r2SCAN molecular dynamics gives the recoil ejection of SiF from the surface of Si0.5Ge0.5(100)-(2×1), with one H on each dimer atom, then modified (H replaced by F: 1.6 per nm²) (7.469 eV of recoil energy imparted along the outward normal to the entire SiF moiety, attached via 3 Si–Ge bonds with its Si lying 1.53 Å beneath the topmost atom, 1.22 nm² simulation cell, 0 K, single run) a normal kinetic energy of SiF at 110.8 fs of 0.87 eV, a normal kinetic energy of SiF at 139.3 fs of 0.61 eV and a normal kinetic energy of SiF at 173.8 fs of 0.44 eV.